DFT results

ScKTe2 [R-3m] was studied in r2SCAN+rVV10, where its bulk modulus equals 35 GPa.
Within r2SCAN, AlRu3Fe2 [P4/mmm] is found to have a formation energy of -0.22 eV per atom.